Calculated properties

## amorphous Si3N4 with 4.3 F and 4.3 NH per nm², surface N atom (bonded to H and 2 Si; 1.8 Å below the surface's top heavy atom; one of 5 alike)
HSE06 ΔSCF on r²SCAN+rVV10 geometries results
remark: its lab check passed, but had no case like this; one small patch, and a learned potential made the glass; the surface is metastable, as it has a lower form
core-level N 1s binding energy (from the vacuum level, calibrated to one measured line): 403.45 eV
core-level N 1s binding-energy shift (relative to the substrate's own line): 0.54 eV

## α-cristobalite SiO2(101) surface with 4.9 single silanol groups per nm², N atom (in C4H13N2Zr; bonded to 2 C and Zr; one of 2 alike) of the adsorbed product of the step O-Zr(NMe2)3* → O-ZrH(NMe2)2* + MeN=CH2 (earlier: Zr(NMe2)4 binds at O-H and loses NMe2 as HNMe2), surface concentration Γ = 0.61 nm⁻²
PBEsol ΔSCF on r²SCAN+rVV10 geometries results
remark: its lab check passed, but had no case like this; the product may have lower forms
core-level N 1s binding energy (from the vacuum level of the adsorbate-free surface, calibrated to one measured line): 403.22 eV

## bare TiN(100) surface, surface N atom (bonded to 6 Ti; 2.2 Å below the surface's top heavy atom; one of 13 alike)
PBEsol ΔSCF on r²SCAN+rVV10 geometries results
remark: its lab check passed, but had no case like this
core-level N 1s binding energy (from the Fermi level, calibrated to one measured line): 397.66 eV
core-level N 1s binding-energy shift (relative to the substrate's own line): 0.22 eV

## bare Ru(0001) surface, N atom (bonded to 2 H and C, and to Ru of the surface) of intact adsorbed tBuNH2, surface concentration Γ = 0.99 nm⁻²
r²SCAN ΔSCF on r²SCAN+rVV10 geometries results
remark: its lab check passed, but had no case like this
core-level N 1s binding energy (from the Fermi level, calibrated to one measured line): 399.53 eV

## hydroxylated monoclinic HfO2(-111) surface (2.3 terminal OH/nm², 2.3 bridging OH/nm²), N atom (in C10H31N5Ta; bonded to 2 C and Ta; one of 4 alike) of reacted Ta(NMe2)5 (turned into C10H31N5Ta (with H from the slab, on Hf and O)), surface concentration Γ = 0.76 nm⁻²
PBEsol ΔSCF on r²SCAN+rVV10 geometries results
remark: its lab check passed, but had no case like this; other products may be lower
core-level N 1s binding energy (from the vacuum level of the adsorbate-free surface, calibrated to one measured line): 402.45 eV

## bare Mo(110) surface, N atom (in N2; bonded to N, and to 3 Mo of the surface; one of 2 alike) of reacted N2O (split into N2 (on Mo) and O (on Mo)), surface concentration Γ = 0.89 nm⁻²
PBEsol ΔSCF on r²SCAN+rVV10 geometries results
remark: other products may be lower
core-level N 1s binding energy (from the Fermi level, calibrated to one measured line): 398.56 eV

## bare amorphous InGaZnO4, N atom (bonded to 2 C and Si, and to Zn of the surface) of intact adsorbed SiH3(NMe2), coverage 0.86 per nm²
HSE06 ΔSCF on r²SCAN+rVV10 geometries results
remark: its lab check passed, but had no case like this; one small patch, and a learned potential made the glass; at best metastable, as a reacted form is lower
core-level N 1s binding energy (from the vacuum level of the adsorbate-free surface, calibrated to one measured line): 404.61 eV

## clean Si-Co-Si trilayer-terminated CoSi2(111), N atom (bonded to 2 C and Sn) of intact adsorbed Sn(NMe2)4, surface concentration Γ = 0.91 nm⁻²
r²SCAN ΔSCF on r²SCAN+rVV10 geometries results
remark: its lab check passed, but had no case like this; partly dissociated, with a bond stretched by over 18%; at best metastable, as a reacted form is lower; the hole is probably overscreened in this small cell; a charge-transfer final state, so the main line may lie higher
core-level N 1s binding energy (from the Fermi level, calibrated to one measured line): 398.19 eV